Computed values

According to PBEsol, Pt2BeAg [Fm-3m] has a mean Fermi velocity of 9.651 10⁵ m/s.
At the PET-MAD-S 1.6 (machine-learned potential) level, Sc3GaO6 [R3] (under biaxial strain of +3% in the (11-20) plane) shows an energy relative to the unstrained cell of 17.17 meV/atom and a mean in-plane stress, positive in tension of 7.842 GPa.
At the PBE+U level, Ni4BiB3O10 [Cm] shows a formation energy of -1.93 eV/atom.
At the PBE level, SrZrO3 [P4mm] (at 5 GPa) shows an enthalpy relative to the Pm-3m structure of -1.33 meV/atom.
According to PBE+D3(BJ), ZrPtS4 [C2/m] has a bulk modulus of 39 GPa.
At the PBE level, half-Heusler HfPtGe shows a bulk modulus of 151 GPa.
According to r2SCAN, Sc3AlN4 [Pmmm] (under biaxial strain of -0.75% in the (100) plane) has a volume of 10.6 Å³/atom.
At the rigid-ion Morse (force field) level, GeSi3O8 [P2/m] (uniaxial [100] strain of +2%) shows a volume of 8.7 Å³/atom.
At the PBE level, Ta3NbC4 [Pmmm] (uniaxial [001] strain of +1.5%) (remark: doubtful: the k-mesh, or the interpolation on it, may be too coarse) shows a density of states within about 0.2 eV of the Fermi level of 0.320 states/eV per atom.
According to SevenNet-0 (machine-learned potential), Si2GeO6 [C2] (+1.5% biaxial strain in the (001) plane) has an energy relative to the unstrained cell of 1.286 meV/atom and a mean in-plane stress, positive in tension of 1.005 GPa.
At the PET-MAD-S 1.6 (machine-learned potential) level, InAlSb2 [R3m] shows a shear modulus (Hill average) of 22.35 GPa, a Young's modulus (Hill average) of 57.74 GPa, an elastic constant C11 of 80.07 GPa, an elastic constant C12 of 31.24 GPa, an elastic constant C13 of 26.30 GPa and an elastic constant C33 of 87.82 GPa.
According to PBEsol, cubic titania [Fm-3m] has a bulk modulus of 268 GPa. As measured, TiO2 (rutile, P42/mnm) has a bulk modulus of 215 GPa.
According to PBE0@PBE, γ-trilithium arsenate [Pnma] (under biaxial strain of -0.75% in the (001) plane) has a calculated smallest direct gap of 6.853 eV.
At the LDA level, 1T-zirconium(IV) sulfide (lattice parameters set to ZrSe2 values) shows a lowest optical phonon at the zone centre (negative if imaginary) of 152.4 cm⁻¹.
According to PBE, SrPbRu2O6 [Imm2] has a density of states within about 0.2 eV of the Fermi level of 0.479 states/eV per atom, a spin polarisation near the Fermi level of -34.90 % and a largest spin moment on one atom of 1.277 μB.
At the PBEsol level, NiZn5O6 [P3m1] (under biaxial strain of -2% in the (0001) plane) shows a strain normal to the (0001) plane of 2.310 %.